Computed values

r2SCAN+rVV10 gives O-deficient, Sr-doped monoclinic HfO₂ (P21/c), 3.12% of cation sites holding Sr and 1.56% of O sites empty for charge neutrality (εxx = εyy = -1% referred to the polar phase's (111) plane, this phase's own lowest-energy orientation, one SQS realization, Hf₃₁SrO₆₃) (remark: the monoclinic phase is strongly distorted) a mean qB(Sr) of 1.59 e, a mean qB(Hf) of 2.72 e and a mean qB(O) of -1.37 e.

r2SCAN+rVV10 predicts that polar orthorhombic (Pca21) ZrO2 with Sr on 3.12% of the cation sites and compensating vacancies on 1.56% of the O sites (clamped to the polar phase's (111) plane at +1% biaxial strain, in its own lowest orientation, one quasi-random Zr31SrO63 cell) has a mean qB(Sr) of 1.59 e, a mean qB(Zr) of 2.69 e and a mean qB(O) of -1.35 e.

r2SCAN+rVV10 gives 6.25 cat.% Sr-doped tetragonal (P42/nmc) ZrO₂ with charge-compensating vacancies on 3.12% of the oxygen sites and the dopants filling consecutive cation planes perpendicular to the c axis of the polar phase (unstrained Zr₃₀Sr₂O₆₂ supercell) (remark: the tetragonal cell is distorted, and is tetragonal only on average) a mean qB(Sr) of 1.61 e, a mean qB(Zr) of 2.69 e and a mean qB(O) of -1.35 e.